Q: What does DD-PBE0 on HSE06 geometries give for the Al-Al pair (Al_Y–Al_Y) in C-type Y2O3 (charge -1, spin 1/2, on the Y site with 6 O at a mean 2.28 Å and the Y site with 6 O at a mean 2.28 Å, about C1 symmetry, nucleus: Y with 6 O at 2.24 to 2.39 Å, 3.83 Å from the atom with the most spin) (remark: hardly checked against measurements for such a metal; the orbital term is left out, and may be large; the isotropic part lacks core polarization)?
A: The ⁸⁹Y Fermi contact coupling a_iso is -19.9 MHz and the axial component b of the ⁸⁹Y hyperfine tensor (where A∥ = a + 2b) is -2.40 MHz.

Task: estimate the r²SCAN result for aluminum on the silicon sublattice at the Si core of a basal 90° Shockley partial in SiC in P63mc (4H polytype, Burgers vector 1/3⟨1-100⟩, line along ⟨11-20⟩, glide plane (0001), core structure: glide set, with the single-period reconstruction, one defect per 12.3 Å of line).
Answer: shortest interatomic distance to Al at the core in charge state -1 1.99 Å, Löwdin atomic charge of Al at the dislocation core (defect charge state -1) 0.82 e, lowest-energy site to core center distance (q = -1) 2.4 Å and excess Voronoi volume of its most stable site in the clean dislocation core, for charge state -1 6.2 %

Task: estimate the r2SCAN on HSE06 geometries result for the Zn-vacancy pair (Zn_Al–V_Al) in corundum (Al2O3) (charge -2, spin 1, about C1 symmetry, nucleus: Zn with 6 O at 1.93 to 2.20 Å, part of the defect, 3.75 Å from the atom with the most spin) (remark: the isotropic part lacks core polarization).
Answer: a_iso(⁶⁷Zn) -13.4 MHz and ⁶⁷Zn dipolar hyperfine coupling T (A∥ = a_iso + 2T) 3.07 MHz

Q: What does DD-PBE0 on HSE06 geometries give for W on Hf's site next to a vacancy of Hf in monoclinic HfO2 in P21/c (charge -3, spin 1/2, about C1 symmetry, nucleus: Hf with 7 O at 2.04 to 2.23 Å, 3.44 Å from the atom with the most spin)?
A: The atomic spin population (Voronoi partitioning) is 0.005 electrons.

Task: estimate the rev-vdW-DF2 result for atomic Cl adsorbed on Ru/Si-terminated CsCl-type RuSi(110) precovered with 2.1 tmm per nm² (0.97 nm² cell, tmm: trimethylenemethane) (remark: this method missed its lab check on clean surfaces).
Answer: adsorption energy, with more negative values meaning stronger binding -3.28 eV and ΔΔE_ads vs. clean surface (positive = weaker binding) -0.24 eV

Task: estimate the rev-vdW-DF2 result for atomic Si adsorbed on Si-terminated tetragonal WSi2(112) precovered with 4.8 Cl per nm² (1.24 nm² cell).
Answer: shortest bond between an Si atom of the adsorbate and an Si atom of the surface 2.41 Å and smallest bond length between Si of the adsorbate and W of the surface 3.01 Å

Task: estimate the TASK result for O_i point defect near the interface of a-ZrO2 on a-SiO2 (0.8 Å into the amorphous ZrO2 from interface 1, bonded to 2 O at charge +2, bonded to 3 Zr at charge -2) (remark: one site in one model; the defect moves or rebonds away from this site; not converged with the cell's size; its depth differs with its charge; the same calculation in HSE06 missed its lab check).
Answer: E(+2/0) − E_V, with E_V of amorphous ZrO2 0.35 eV and E(0/-2) − E_V, with E_V of amorphous ZrO2 1.07 eV

Task: estimate the PBEsol result for polar o-ZrO2 co-doped with cation-site La (6.25%) and anion-site H (3.12%) (stress-free, one quasi-random Zr30La2O62H2 cell, uniform polarization reversal with the polar and spacer layers swapping roles) (remark: not checked against measurements).
Answer: ferroelectric switching energy barrier 54.8 meV per formula unit, energy of the switched state relative to the initial state, with the dopant sites unchanged 31.3 meV per formula unit and switched charge density along c divided by two (P_s) 50.1 μC/cm²

Q: What does PBEsol give for polar orthorhombic (Pca21) Hf0.5Zr0.5O2 with Sr on 6.25% of the cation sites and compensating vacancies on 3.12% of the O sites (clamped to the polar phase's (001) plane at 0% biaxial strain, in its own lowest orientation, one quasi-random Hf15Zr15Sr2O62 cell) (remark: not checked against measurements)?
A: The energy above the polar Pca2_1 film is 0.0 meV per formula unit.

Q: What does r²SCAN give for an O atom (bonded to 2 Ga and 1 Zn; 3.44 Å from the defect) at an O vacancy holding one H (charge -1; as H on metal; the missing O was bonded to 2 In and 1 Ga; nearest metals Zn at 1.6 Å, Ga at 1.7 Å, In at 2.3 Å, In at 2.5 Å and In at 3.7 Å) in a-InGaZnO (In:Ga:Zn = 1:2:1) (remark: not checked against measurements; a learned potential made the glass; metals trap two of the electrons, and in HSE06 such forms are almost never as stable as charge +1; without the cell's charged background, about 0.2 eV higher per unit of positive charge; with the core hole its sign may differ)?
A: The initial-state oxygen 1s core-electron binding energy minus its mean value in the film without defects is 0.13 eV and the initial-state O 1s core-level binding energy shift relative to the same atom in the defect-free structure is -0.09 eV.

Task: estimate the HSE06 result for interstitial H near the interface of amorphous SiO2 on β-Ga2O3(-201) (1.5 Å into the amorphous SiO2 from interface 2, bonded to 1 O at charge +1, bonded to 1 Ga at charge -1) (remark: one site in one model; this method missed its lab check; includes rebonding).
Answer: mass-weighted displacement ΔQ between charge states +1 and -1 11.2 amu^½ Å

Q: What does r²SCAN give for substitutional Co on the Y site in YAG (Y3Al5O12) in Ia-3d?
A: The minimum Co–O interatomic distance in charge state 0 is 2.05 Å, the displacement of Co from the lattice site in charge state 0 is 0.38 Å, the minimum Co–O interatomic distance in charge state -2 is 2.10 Å and the displacement of Co from the lattice site in charge state -2 is 0.62 Å.